First-principles data

Formula	Case	Theory	Remark	Electric quadrupole interaction constant C_Q(⁶⁷Zn) [MHz]
a-InGaZnO$_4$ at a low density of 5.24 g/cm³	Zn atom (bonded to 4 O at 1.92 to 2.22 Å), defect-free, quenched sample 2	HSE06 on r2SCAN geometries	such values missed their lab check; a learned potential made the glass; the sign means little, as η is near 1	28.4